β-NaFeO2-type MgSiN2
functional: phonons at Γ and the response to a field (r²SCAN+rVV10)
low-frequency dielectric constant used as input to AMSET: 8.3
effective polar optical phonon energy: 101 meV

MgZnSi2P4 [I-4, tetragonal]
functional: phonons at Γ and the response to a field (r²SCAN)
low-frequency dielectric constant used as input to AMSET: 10.7
effective polar optical phonon energy: 51 meV

kesterite Cu2ZnSiTe4, temperature: 600, bands: hse06, carriers: electrons, doping: 19
functional: phonons at Γ and the response to a field (r²SCAN+rVV10)
low-frequency dielectric constant used as input to AMSET: 12.4
effective polar optical phonon energy: 26 meV

Cd2ZnS3 [Imm2]
functional: phonons at Γ and the response to a field (r²SCAN+rVV10)
low-frequency dielectric constant used as input to AMSET: 8.9
effective polar optical phonon energy: 38 meV

ZnBeTe2 [I-42d, tetragonal], temperature: 600, bands: hse06, carriers: electrons, doping: 19
functional: phonons at Γ and the response to a field (r²SCAN+rVV10)
low-frequency dielectric constant used as input to AMSET: 9.4
effective polar optical phonon energy: 31 meV

Cd4BeIn2Te8 [I-4m2, tetragonal], temperature: 300, bands: hse06, carriers: electrons, doping: 19
functional: phonons at Γ and the response to a field (r²SCAN+rVV10)
low-frequency dielectric constant used as input to AMSET: 11.6
effective polar optical phonon energy: 17 meV

Zn3SeS2 [Cc, monoclinic], temperature: 900, bands: hse06, carriers: holes, doping: 19
functional: phonons at Γ and the response to a field (r²SCAN)
low-frequency dielectric constant used as input to AMSET: 8.9
effective polar optical phonon energy: 38 meV

wurtzite InP
functional: phonons at Γ and the response to a field (r²SCAN+rVV10)
low-frequency dielectric constant used as input to AMSET: 12.0
effective polar optical phonon energy: 42 meV

CdInPS [R3m, rhombohedral]
functional: phonons at Γ and the response to a field (r²SCAN)
low-frequency dielectric constant used as input to AMSET: 11.0
effective polar optical phonon energy: 37 meV

Ag2GaBS4 [I-4]
functional: phonons at Γ and the response to a field (r²SCAN)
low-frequency dielectric constant used as input to AMSET: 9.4
effective polar optical phonon energy: 35 meV

KSn [I4_1/acd, tetragonal]
functional: phonons at Γ and the response to a field (r²SCAN)
low-frequency dielectric constant used as input to AMSET: 13.2
effective polar optical phonon energy: 13 meV

CuZn2InSe4 [I-42m]
functional: phonons at Γ and the response to a field (r²SCAN+rVV10)
low-frequency dielectric constant used as input to AMSET: 10.9
effective polar optical phonon energy: 28 meV

Cs2PtS2 [Immm, orthorhombic]
functional: phonons at Γ and the response to a field (r²SCAN+rVV10)
low-frequency dielectric constant used as input to AMSET: 8.6
effective polar optical phonon energy: 15 meV

HgZn3Se4 [Pmn21], temperature: 600, bands: hse06, carriers: holes, doping: 19
functional: phonons at Γ and the response to a field (r²SCAN+rVV10)
low-frequency dielectric constant used as input to AMSET: 11.3
effective polar optical phonon energy: 22 meV

CaCd2Te3 [Cc, monoclinic]
functional: phonons at Γ and the response to a field (r²SCAN+rVV10)
low-frequency dielectric constant used as input to AMSET: 8.8
effective polar optical phonon energy: 20 meV

CaPb3Te4 [Cmmm, orthorhombic], temperature: 600, carriers: holes, doping: 19
functional: phonons at Γ and the response to a field (r²SCAN+rVV10)
low-frequency dielectric constant used as input to AMSET: 84.3
effective polar optical phonon energy: 14 meV

Cu2BeSnTe4 [I-4, tetragonal]
functional: phonons at Γ and the response to a field (r²SCAN)
low-frequency dielectric constant used as input to AMSET: 15.0
effective polar optical phonon energy: 23 meV

MgZn4Te5 [I-4, tetragonal], temperature: 900, bands: hse06, carriers: electrons, doping: 19
functional: phonons at Γ and the response to a field (r²SCAN+rVV10)
low-frequency dielectric constant used as input to AMSET: 9.6
effective polar optical phonon energy: 27 meV

CdGe2O5 [P-1, triclinic]
functional: phonons at Γ and the response to a field (r²SCAN+rVV10)
low-frequency dielectric constant used as input to AMSET: 12.7
effective polar optical phonon energy: 57 meV

BaSe2S [P2_1, monoclinic], temperature: 300, bands: hse06, carriers: holes, doping: 19
functional: phonons at Γ and the response to a field (r²SCAN)
low-frequency dielectric constant used as input to AMSET: 13.0
effective polar optical phonon energy: 18 meV

In2Te2S [R3m, rhombohedral], temperature: 600, bands: hse06, carriers: holes, doping: 19
functional: phonons at Γ and the response to a field (r²SCAN+rVV10)
low-frequency dielectric constant used as input to AMSET: 15.1
effective polar optical phonon energy: 23 meV

PSe2 [P2_1, monoclinic]
functional: phonons at Γ and the response to a field (r²SCAN+rVV10)
low-frequency dielectric constant used as input to AMSET: 9.8
effective polar optical phonon energy: 14 meV

Ga4Sb3As [P-43m, cubic]
functional: phonons at Γ and the response to a field (r²SCAN+rVV10)
low-frequency dielectric constant used as input to AMSET: 16.4
effective polar optical phonon energy: 29 meV

SiBr2Cl [C2/m, monoclinic]
functional: phonons at Γ and the response to a field (r²SCAN+rVV10)
low-frequency dielectric constant used as input to AMSET: 3.5
effective polar optical phonon energy: 41 meV